DFT results

Crystal & Symmetry & Functional & Result \\
\hline
ScWRu$_2$ & P4/mmm & DFT-r2SCAN & maximum ρλ over the transport axes 23.7 ×10⁻¹⁶ Ω m² \\
Ba2Pd4ZnSn3 & P-4m2 & DFT-r2SCAN & maximum ρλ over the transport axes 32.0 ×10⁻¹⁶ Ω m² \\
Zr3Pd2Al7 & R-3m & DFT-r2SCAN & maximum ρλ over the transport axes 29.2 ×10⁻¹⁶ Ω m² \\
Rh3GeB & P4/mbm & DFT-r2SCAN & maximum ρλ over the transport axes 91.1 ×10⁻¹⁶ Ω m² \\
ordered Sr$_{0.5}$Ca$_{0.5}$ZnIn & P$\bar{3}$m1 & DFT-r2SCAN & maximum ρλ over the transport axes 24.9 ×10⁻¹⁶ Ω m² \\
Y$_6$As$_5$Te & C2/m & r2SCAN+rVV10 & maximum ρλ over the transport axes 39.1 ×10⁻¹⁶ Ω m² \\
FePd$_2$Ag & P4/mmm & DFT-r2SCAN & maximum ρλ over the transport axes 13.3 ×10⁻¹⁶ Ω m²; spin polarization of the current 50 % \\
Sr$_2$Cu$_3$Zn$_2$ & C2/m & DFT-r2SCAN & maximum ρλ over the transport axes 22.2 ×10⁻¹⁶ Ω m² \\
Sr$_2$Ni$_4$Ga$_3$Sn & P$\bar{4}$m2 & DFT-r2SCAN & maximum ρλ over the transport axes 29.2 ×10⁻¹⁶ Ω m² \\
Sc$_8$Ru$_2$Pd & Imm2 & DFT-r2SCAN & maximum ρλ over the transport axes 50.7 ×10⁻¹⁶ Ω m² \\
AcMg$_4$In$_2$ & R$\bar{3}$m & DFT-r2SCAN & maximum ρλ over the transport axes 25.8 ×10⁻¹⁶ Ω m² \\
Y$_2$Mg$_2$Ru & I4/mmm & DFT-r2SCAN & maximum ρλ over the transport axes 20.1 ×10⁻¹⁶ Ω m² \\
Ba$_2$Sr$_3$LaTe$_6$ & C2/m & r2SCAN+rVV10 & maximum ρλ over the transport axes 74.8 ×10⁻¹⁶ Ω m² \\
ordered Hf$_{0.25}$Ti$_{0.75}$Si & Pm & DFT-r2SCAN & maximum ρλ over the transport axes 34.8 ×10⁻¹⁶ Ω m² \\
Ca$_8$LaPt$_6$ & R$\bar{3}$ & DFT-r2SCAN & maximum ρλ over the transport axes 35.8 ×10⁻¹⁶ Ω m² \\
RbRa$_4$O$_5$ & C2/m & DFT-r2SCAN & maximum ρλ over the transport axes 326 ×10⁻¹⁶ Ω m²; spin polarization of the current -100 % \\
La$_2$FePt$_3$Si$_4$ & P$\bar{4}$m2 & DFT-r2SCAN & maximum ρλ over the transport axes 77.0 ×10⁻¹⁶ Ω m² \\
Rh2NdP2 & P4/nmm & DFT-r2SCAN & maximum ρλ over the transport axes 27.8 ×10⁻¹⁶ Ω m² \\
Ba3Zn8Al3 & Immm & DFT-r2SCAN & maximum ρλ over the transport axes 34.2 ×10⁻¹⁶ Ω m² \\
Ca$_2$Nb$_3$Ge$_4$ & P2$_1$/c & DFT-r2SCAN & maximum ρλ over the transport axes 50.9 ×10⁻¹⁶ Ω m² \\
BiSn$_4$Te$_7$ & P$\bar{3}$m1 & r2SCAN+rVV10 & maximum ρλ over the transport axes 57.4 ×10⁻¹⁶ Ω m² \\
La$_6$Ir$_4$Pd & I$\bar{4}$2m & DFT-r2SCAN & maximum ρλ over the transport axes 27.3 ×10⁻¹⁶ Ω m² \\
Zr$_3$Te & P2$_1$/m & DFT-r2SCAN & maximum ρλ over the transport axes 44.0 ×10⁻¹⁶ Ω m² \\
TiTa$_3$S$_6$ & P6$_3$22 & DFT-r2SCAN & maximum ρλ over the transport axes 349 ×10⁻¹⁶ Ω m²; spin polarization of the current 7 % \\
CaCo$_3$ & R$\bar{3}$m & DFT-r2SCAN & maximum ρλ over the transport axes 27.1 ×10⁻¹⁶ Ω m²; spin polarization of the current 57 % \\
YPd$_2$Zn$_9$ & I4$_1$/amd & DFT-r2SCAN & maximum ρλ over the transport axes 19.1 ×10⁻¹⁶ Ω m² \\
ScNi$_{15}$Zn$_4$ & P4/mmm & DFT-r2SCAN & maximum ρλ over the transport axes 26.1 ×10⁻¹⁶ Ω m²; spin polarization of the current 24 % \\
Sr$_2$Ir$_5$B$_4$ & Fmmm & DFT-r2SCAN & maximum ρλ over the transport axes 22.2 ×10⁻¹⁶ Ω m² \\
MgPd$_5$Ag$_2$ & I4/mmm & DFT-r2SCAN & maximum ρλ over the transport axes 18.3 ×10⁻¹⁶ Ω m² \\
Ti$_5$Ta$_5$Si$_6$ & Amm2 & DFT-r2SCAN & maximum ρλ over the transport axes 31.9 ×10⁻¹⁶ Ω m² \\
La3ScSe4 & Cmmm & r2SCAN+rVV10 & maximum ρλ over the transport axes 15.6 ×10⁻¹⁶ Ω m² \\
YPd$_6$Sn & P4/mmm & DFT-r2SCAN & maximum ρλ over the transport axes 25.2 ×10⁻¹⁶ Ω m² \\